Calculations on alpha-aluminum fluoride with r²SCAN yield a temperature coefficient of the valence band edge at 300 K (fixed lattice) of 0.62 meV/K, a zero-point shift ΔE_VBM without lattice expansion of 656 meV and a VB edge energy shift ΔE_v at 300 K excluding lattice expansion of 748 meV.